Calculated properties

Hf2Nb3CN4 (Cm) by PBEsol → average bond length from Nb to its 6 closest atoms 2.229 Å
monoclinic TiNbO₄ (titanium niobium oxide) (Pc) by PBEsol → average bond length from Nb to its 6 closest atoms 2.006 Å
monoclinic ordered Ta₀.₇₅Nb₀.₂₅P (C2) by r2SCAN → average bond length from Nb to its 6 closest atoms 2.536 Å, average bond length from Ta to its 6 closest atoms 2.534 Å
Ta2NbC3 (Immm) by PBEsol → average bond length from Nb to its 6 closest atoms 2.232 Å
monoclinic Nb₂TiVO₈ (niobium titanium vanadium oxide) (Cm) by LDA → average bond length from Nb to its 6 closest atoms 1.994 Å
orthorhombic Nb₂VSnO₈ (niobium vanadium tin oxide) (Imm2) by r2SCAN → average bond length from Nb to its 6 closest atoms 2.009 Å
monoclinic YScNb₂O₈ (yttrium scandium niobium oxide) (P2) by r2SCAN → average bond length from Nb to its 6 closest atoms 2.016 Å
monoclinic ordered Ta₀.₆Nb₀.₄C (Cm) by PBEsol → average bond length from Nb to its 6 closest atoms 2.263 Å
orthorhombic Ge₄ZrNbTi₂O₁₆ (I222) by PBEsol → average bond length from Nb to its 6 closest atoms 1.994 Å
monoclinic ordered Ta₀.₇₅Nb₀.₂₅N (C2) by r2SCAN → average bond length from Nb to its 6 closest atoms 2.239 Å, average bond length from Ta to its 6 closest atoms 2.230 Å
monoclinic SrTaNb₂C₆ (strontium tantalum niobium carbide) (Cm) by PBE → average bond length from Nb to its 6 closest atoms 2.260 Å, average bond length from Ta to its 6 closest atoms 2.228 Å
monoclinic Hf₂TaNb₂CN₄ (Cm) by PBEsol → average bond length from Nb to its 6 closest atoms 2.236 Å, average bond length from Ta to its 6 closest atoms 2.210 Å
monoclinic TaNb₂AsP₂ (Cm) by PBEsol → average bond length from Nb to its 6 closest atoms 2.546 Å, average bond length from Ta to its 6 closest atoms 2.555 Å
monoclinic ordered NbBr₂.₅Cl₁.₅ (Cm) by PBE+D3(BJ) → average bond length from Nb to its 6 closest atoms 2.505 Å
monoclinic La₃Y₃Nb₂O₁₄ (lanthanum yttrium niobium oxide) (Pm) by r2SCAN → average bond length from Nb to its 6 closest atoms 1.989 Å
monoclinic TaNbO₃ (tantalum niobium oxide) (Cm) by PBEsol → average bond length from Nb to its 6 closest atoms 2.148 Å